Al₃InN₃Sb [Pm, no. 6], on the lattice of InAl3N3As by SevenNet-0 (machine-learned potential) (remark: without LO-TO splitting) -> highest Γ-point phonon frequency 687 cm^-1